Simulation summary

HISS predicts that interstitial H near the pseudomorphic Al0.5Ga0.5N/GaN(0001) interface (2.7 Å into the GaN from interface 1, the Ga face, (0001), of GaN against Al0.5Ga0.5N, bonded to 1 N at charge +1, bonded to 3 Ga at charge -1) (remark: one site in one model; one charge is only metastable; the same calculation in HSE06 missed its lab check) has an ε(+1/0) − E_VBM, GaN of 4.29 eV.
DFT (r2SCAN) predicts that a Zn atom (neighbours O at 1.85, 1.90 and 1.93 Å; nearest metal Ga at 3.01 Å; 2.41 Å from the defect) at an O vacancy with one H 2.4 Å away (charge 0; as H on metal; the missing O was bonded to 2 In and 1 Zn; the metals nearest to the vacant site are In at 1.9 Å, In at 2.3 Å, Zn at 2.4 Å, In at 3.2 Å and Zn at 3.3 Å) in low-density amorphous InGaZnO4 (5.53 g/cm³) (remark: a learned potential made the glass; this form is never the stable one in HSE06) has a spin-up minus spin-down s-electron count in the atomic PAW sphere of 0.000 electrons, a p contribution to the atom's net spin in its projector augmented-wave (PAW) sphere of 0.003 electrons and a d-projected spin population within the atomic PAW sphere of 0.005 electrons.